Calculated properties

- SrCa2LaIr in P4/mmm, (001) surface, ending in Ca2Ir over SrLa: DFT-r2SCAN electron work function 2.86 eV
- Na2PdCl4 (101) in #130, top layer Cl, then Cl, from the bulk band edges: DFT-r2SCAN IP 6.34 eV
- C15H15NSe2 in #2, P-for-N substitution (P_{N}): DFT-HSE06 charge-state transition level (0/1-) referenced to the VBM 3.75 eV, charge-state transition level (0/1-) under the CBM 0.05 eV
- Al3O3N in Pnma, (110) surface, ending in half a plane of Al over Al2O3N and Al, from the bulk band edges: DFT-r2SCAN E_vac − E_CBM 0.62 eV
- cubic Laves phase SrPd2 (111), top layer a half layer of Pd, then Sr: DFT-r2SCAN outward relaxation of surface Pd atoms relative to the slab center -0.13 Å
- Gd11Y5O24 (001) in #5, top layer GdO2, then O, 2 Y, O, GdO2, GdO3 and GdY, from the bulk band edges: DFT-r2SCAN E_vac − E_CBM 0.95 eV
- Cu2ZnSiSe2S2 in #5, Se vacancy (V_{Se}): DD-RSH-CAM charge-state transition level (2+/0) referenced to the VBM 0.63 eV, charge-state transition level (2+/0) under the CBM 1.99 eV, charge-state transition level (0/1-) referenced to the VBM 1.64 eV, charge-state transition level (0/1-) under the CBM 0.98 eV, charge-state transition level (1-/2-) referenced to the VBM 2.24 eV, charge-state transition level (1-/2-) under the CBM 0.38 eV
- MgMn3Ru3As4 (10-10) in #187, top layer Mg, then 2 Ru and, on the other side, top layer Mn, then 2 As: DFT-r2SCAN average surface energy 1.46 J/m2, tensile surface stress averaged over both faces and all in-plane directions 1.2 N/m
- C4H2Cl2N4O2 in #15, F-for-O substitution (F_{O}), frac. coords [0.02, 0.16, 0.08], Wyckoff symbol 8f: DFT-HSE06 charge-state transition level (1+/0) referenced to the VBM 0.94 eV, charge-state transition level (1+/0) under the CBM 2.56 eV, charge-state transition level (0/1-) referenced to the VBM 2.16 eV, charge-state transition level (0/1-) under the CBM 1.34 eV
- HfP2S6 in #43, Cl-for-S substitution (Cl_{S}), Wyckoff site 16b, x = 0.01, y = 0.27, z = 0.33, growth conditions minimizing the defect formation energy: r2SCAN+rVV10 with HSE06 band edges formation energy at the VBM for charge state +1 -0.37 eV, formation energy at the VBM for charge state -1 2.60 eV
- Mg2Sn2As3P in #5, As vacancy (V_{As}), Wyck. 2a, frac. coords. 0 0.26 0: r2SCAN+rVV10 with HSE06 band edges number of unpaired electrons in the +1 charge state 0.00, number of unpaired electrons in the 0 charge state 1, number of unpaired electrons in the -1 charge state 0.00
- YMgAlSe4 in Imma, Ca on Y's site: r2SCAN+rVV10 with HSE06 band edges (remark: further charges may be stable) number of unpaired electrons in the 0 charge state 1, number of unpaired electrons in the -1 charge state 0.00
- GaAs, O–Mg complex (O_{As}–Mg_{Ga}): DFT-HSE06 (remark: the host may rearrange around O_As(-1)) pair binding energy for Fermi level at the conduction band minimum (positive means attraction) 0.81 eV
- La3Pd4Si4 (010) in #71, top layer La3Pd4Si4, then La3Pd4Si4: DFT-r2SCAN γ_surf 1.34 J/m2
- Hf3N4 in C2/m, C on N's site, site 4i at 0.38 0 0.11, in the growth that favours it most: r2SCAN with HSE06 band edges defect formation energy at mid-gap 2.14 eV
- AgVP2O7 (100) in #14, top layer O, then O and P, from the bulk band edges: r2SCAN+U IP 6.38 eV